| crystal | case | method | remark | result |
|---|---|---|---|---|
| amorphous Al2O3 with 7.2 OH per nm² | reaction O-H* + AlMe2(OiPr) → O-AlMe(OiPr)* + CH4 (AlMe2(OiPr) = isopropoxodimethylaluminium) at a full inhibitor layer of aniline (bound by aniline + OH* → C6H6N* + H2O; 4.5 per nm²), 1.11 nm² cell | HSE06-D3(BJ)//r²SCAN+rVV10 | not checked against measurements; one patch of a glass that a learned potential made; the slab has a lower form | transition-state energy relative to the separated reactants 0.74 eV; E_a from the adsorbed state 1.30 eV; change in transition-state energy on inhibition, inhibited minus uninhibited, most favourable site on each surface 2.63 eV; net reaction energy with reactants and products at infinite separation -1.18 eV |
| trimethyl(pyrrolidino)silane adsorbed on Si(100)-(2×1), with one Cl on each dimer atom | molecular adsorbate, areal density 0.85 nm⁻² | rev-vdW-DF2//r²SCAN+rVV10 | not checked against measurements | E_slab+ads − E_slab − E_ads,free -0.51 eV |
| conversion of adsorbed H2O and adsorbed chlorine into adsorbed HCl and adsorbed OH on W(110) | - | harmonic transition-state theory on optB88-vdW//rev-vdW-DF2 | the same calculation in rev-vdW-DF2 missed its lab check on barriers | log10 of the forward rate coefficient in s⁻¹ per surface site at 200 °C, for unit coverages of the reactants -0.2; log10 of the forward rate coefficient in s⁻¹ per surface site at 300 °C, for unit coverages of the reactants 2.2; log10 of the forward rate coefficient in s⁻¹ per surface site at 400 °C, for unit coverages of the reactants 3.9; log10 of the reverse rate constant in s⁻¹ at 300 °C, per site at unit coverages 9.8 |
| HexSH adsorbed on bare β-Mo2N(001) | molecular adsorbate, areal density 0.69 nm⁻² | rev-vdW-DF2 | the same calculation in r2SCAN+rVV10 missed its lab check; the surface is metastable, as it has a lower form; at best metastable, as a reacted form is lower in r2SCAN+rVV10 | E_slab+ads − E_slab − E_ads,free -1.59 eV |